First-principles data

| Crystal | Case | Theory | Remark | Result |
|---|---|---|---|---|
| Pmc21 MgZnO2 doped with 1.3×10^21 cm^-3 Nb on Zn sites (6.25% substitution) | ordered alloy, periodic array of neutral dopants, at the undoped r2SCAN lattice | r²SCAN | the same calculation in HSE06 missed its lab check | SOC-induced change in the optical effective mass (undoped host, rigid-band approximation, same electron concentration) 0.0 % |
| Zn2SnO4 (P4122) with 12.5% of the Zn sites occupied by Al (3.1×10²¹ cm⁻³) | periodic array of neutral dopants, site beside 6 O, at the undoped r2SCAN lattice | r²SCAN | the same calculation in HSE06 missed its lab check | SOC-induced change in the optical effective mass (undoped host, rigid-band approximation, same electron concentration) 0.0 % |
| 2H-WS2 (P63/mmc) substitutionally doped with chlorine to 7.7×10²⁰ cm⁻³ (2.08% of the sulfur sites) | bulk layered crystal, periodic array of neutral dopants, at the undoped r2SCAN+rVV10 lattice, site symmetry 3m | r2SCAN on r2SCAN+rVV10 geometries | the same calculation in HSE06 missed its lab check; another form is close in energy, and other methods may prefer it | SOC-induced change in the optical effective mass (undoped host, rigid-band approximation, same electron concentration) 5 % |
| germanium-doped Zn2SnO4 (P4122) with Ge substituting on 3.12% of Zn sites (7.7×10²⁰ cm⁻³) | periodic array of neutral dopants, site beside 6 O, at the undoped r2SCAN lattice, site symmetry 2 | r²SCAN | the same calculation in HSE06 missed its lab check; another form is close in energy, and other methods may prefer it | SOC-induced change in the optical effective mass (undoped host, rigid-band approximation, same electron concentration) 0.0 % |
| InN (P63mc) with Te on 1.39% of the N sites (4.5×10²⁰ cm⁻³) | periodic array of neutral dopants, at the undoped r2SCAN lattice | r²SCAN | the same calculation in HSE06 missed its lab check | SOC-induced change in the optical effective mass (undoped host, rigid-band approximation, same electron concentration) 0.0 % |
| fluorine-doped Zn2SnO4 (P4122) with F substituting on 1.56% of O sites (7.7×10²⁰ cm⁻³) | periodic array of neutral dopants, site beside 3 Zn and 1 Sn, at the undoped r2SCAN lattice, site symmetry 1 | r²SCAN | the same calculation in HSE06 missed its lab check; another form is close in energy, and other methods may prefer it | SOC-induced change in the optical effective mass (undoped host, rigid-band approximation, same electron concentration) 0.0 % |
| GaAlAs2 (P-4m2) with Si on 3.12% of the Al sites (3.4×10²⁰ cm⁻³) | ordered alloy, periodic array of neutral dopants, at the undoped r2SCAN lattice | r²SCAN | the same calculation in HSE06 missed its lab check | SOC-induced change in the optical effective mass (undoped host, rigid-band approximation, same electron concentration) 0.0 % |
| InN (P63mc) with Sn on 2.78% of the In sites (8.9×10²⁰ cm⁻³) | periodic array of neutral dopants, at the undoped r2SCAN lattice | r²SCAN | the same calculation in HSE06 missed its lab check | SOC-induced change in the optical effective mass (undoped host, rigid-band approximation, same electron concentration) 0.0 % |
| P-4m2 InAlP2 doped with 6.8×10^20 cm^-3 C on P sites (3.12% substitution) | ordered alloy, periodic array of neutral dopants, at the undoped r2SCAN lattice | r²SCAN | the same calculation in HSE06 missed its lab check | SOC correction to m*_opt for the undoped host with rigid bands filled to the same hole density 3 % |
| GaP (F-43m) with a substitutional sulfur concentration of 1.5×10²¹ cm⁻³ (6.25% of the phosphorus sublattice) | periodic array of neutral dopants, at the undoped r2SCAN lattice | r²SCAN | the same calculation in HSE06 missed its lab check | SOC-induced change in the optical effective mass (undoped host, rigid-band approximation, same electron concentration) 0.0 % |
| BAs (F-43m) with Ge on 1.56% of the As sites (5.7×10²⁰ cm⁻³) | periodic array of neutral dopants, at the undoped r2SCAN lattice | r²SCAN | the same calculation in HSE06 missed its lab check | SOC correction to m*_opt for the undoped host with rigid bands filled to the same hole density 14 % |